Calculated properties

30 nm of Ge with 2×10¹⁹ cm⁻³ P on 5×10¹⁷ cm⁻³ Ga, after 1300 s at 680 °C
functional: VASP (LDA)
active dopant concentration at the surface: 1.76 10¹⁹ cm⁻³

32 nm of silicon doped to 6×10²⁰ cm⁻³ with phosphorus over a background boron concentration of 3×10¹⁷ cm⁻³ following a 0.005 s anneal at 1220 °C
functional: r2SCAN solubility by mass action in a pair-diffusion simulation
active dopant concentration at the surface: 30.6 10¹⁹ cm⁻³